Computed values

When tetragonal AgAu3Cu2 (P4/mmm, tetragonal) is calculated with EAM (force field), the Hill shear modulus is 36.35 GPa, the VRH Young's modulus is 99.83 GPa, the elastic constant C11 is 201.1 GPa, the elastic constant C12 is 94.01 GPa, the elastic constant C13 is 118.7 GPa and the elastic constant C33 is 135.0 GPa.
When orthorhombic AgAlZr (Cmcm, orthorhombic) is calculated with r2SCAN+SOC, the E_form is -0.3 eV atom⁻¹.
We ran DFT-PBEsol on the (110) surface of tetragonal CrTa3 (P4/mmm, tetragonal) (film 4.5 angstroms in thickness) and found that its surface energy per unit area is 2.8 J/m^2.
When the (10-10) surface of hexagonal MgPtSc (P-62m, hexagonal) (film 12.3 angstroms in thickness) is calculated with DFT-HSE06, the computed bandgap energy is 0.0 eV.
We ran TASK on orthorhombic AlInO3 (Cmc21, orthorhombic) and found that its energy at which optical absorption first reaches 10 per micrometre is 5.698 eV, its optical reflectivity at a wavelength of 589 nm is 6.626 %, its refractive index at a wavelength of 589 nm is 1.693, its extinction coefficient at 589 nm is 0.000, its refractive index at a wavelength of 193 nm is 1.898 and its extinction coefficient at 193 nm is 0.257.
We ran rigid-ion Morse (force field) on TiSnO4 (I41md) and found that its enthalpy of mixing ΔH_mix from the P42/mnm end members SnO2 and TiO2 is 10.70 meV/atom.
When the (10-10) surface of Bi2SbTe (R-3m) (6.6 Å film) is calculated with DFT-PBEsol, the vacuum work function is 4.4 eV.
We ran vdW-DF2 on Y2Mn2ReNiSi4 (I-4) and found that its computed bandgap energy is 0.0 eV.
When cubic AlMn4Zn3 (Im-3m, cubic) is calculated with DFT (LDA), the computed bandgap energy is 0.0 eV.
When the (11-20) surface of rhombohedral AgCo2Cu (R3m, rhombohedral) (film 5.2 angstroms in thickness) is calculated with DFT-r2SCAN, the density of states within about 0.2 eV of the Fermi energy is 0.600 states/eV per atom, the spin polarization near E_F is -44.40 % and the highest spin moment of any atom is 2.115 μ_B.
When a neutral Se vacancy (site 1 of 5) in a sheet of NbMo2SSe5 (27-atom cell) is calculated with DFT-r2SCAN, the separation of the outermost nuclei along the surface normal is 3.445 Å, the average displacement of first-nearest-neighbor atoms away from the defect site is 0.145 Å and the largest displacement magnitude among host-lattice atoms is 0.386 Å.
When a thin film exposing the (110) face of HfSeTi2 (film thickness ~10 Å, plane indexed on the ordered lattice, Mo replacing the outermost Ti atoms) is calculated with HISS (remark: doubtful: this k-mesh is coarse for a metal), the vacuum work function is 3.4 eV.
When the (100) surface of tetragonal Ni4Ta3 (I4/mmm, tetragonal) (film 4.7 angstroms in thickness) is calculated with DFT-r2SCAN, the surface energy per unit area is 3.2 J/m^2.
When the (11-20) surface of rhombohedral C2Hf3N2Zr (R3m, rhombohedral) (film 4.8 angstroms in thickness) is calculated with vdW-DF-cx, the vacuum work function is 3.1 eV.
We ran DFT-r2SCAN on an antimony substitutional on bismuth (next to 6 Hf) in trigonal Bi2Hf3P2Zr (P3m1, trigonal) (doped with 12.5% antimony) and found that its a-axis lattice constant is 3.840 Å, its length of lattice vector c is 13.37 Å, its doped-site bond distance d_avg, averaged over the 6 nearest neighbours is 2.956 Å and its relative variation of the volume per atom is -0.423 %.
When monoclinic BaO12Ru2SrTe2 (C2, monoclinic) is calculated with DFT-PBEsol, the longitudinal wave velocity of the polycrystalline aggregate is 5.226 km/s, the transverse acoustic velocity v_T in polycrystalline form is 2.699 km/s and the Debye temperature from elastic constants is 367.2 K.
When a neutral vacancy on the tellurium sublattice (site 2 of 4) in monoclinic Mo3S4TaTe4 (Pm, monoclinic) (24-atom simulation cell) is calculated with r2SCAN+rVV10, the average displacement of first-nearest-neighbor atoms away from the defect site is 0.081 Å and the largest displacement magnitude among host-lattice atoms is 0.458 Å.
When monoclinic La4MgSn4Zn3 (C2/m, monoclinic) is calculated with r2SCAN+SOC, the E_form is -0.6 eV atom⁻¹.
We ran SevenNet-l3i5 (machine-learned potential) on Rh2ZnGe (P4/mmm) and found that its E_form is -0.4 eV atom⁻¹.
We ran DFT-HSE06 on a neutral vacancy on the arsenic sublattice (site 7 of 8) in rhombohedral ordered In0.875Al0.125As (R3m, rhombohedral) (48-site supercell, all Δμ = 0 relative to the elemental phases) (remark: doubtful: it includes the strain energy of another functional's geometry) and found that its defect formation energy is 3.1 eV.
When the (10-10) surface of hexagonal La3Pt2RhSn3 (P-62m, hexagonal) (film 19.7 angstroms in thickness) is calculated with DFT-r2SCAN, the average nearest-neighbor distance is 2.900 Å, the slab thickness between the outermost nuclei is 18.31 Å and the smallest interatomic separation is 2.760 Å.
When a neutral bromine-on-sulfur antisite in orthorhombic BrLuS (Pmmn, orthorhombic) (24-site supercell, all Δμ = 0 relative to the elemental phases) is calculated with r2SCAN+D3(BJ), the defect formation energy is 1.8 eV.
We ran DFT-r2SCAN on trigonal dihafnium nitride (P-3m1, trigonal) and found that its elastic constant C33 is 374.3 GPa, its elastic constant C44 is 88.61 GPa, its Hill-averaged Poisson ratio is 0.253, its longitudinal wave velocity of the polycrystalline aggregate is 5.064 km/s, its transverse acoustic velocity v_T in polycrystalline form is 2.913 km/s and its Debye temperature from elastic constants is 386.3 K.
We ran DFT-r2SCAN on monoclinic NbO7SbSr2 (Cm, monoclinic) and found that its mean interatomic distance between niobium and its 6 nearest neighbouring atoms is 2.001 Å and its mean interatomic distance between antimony and its 6 nearest neighbouring atoms is 1.993 Å.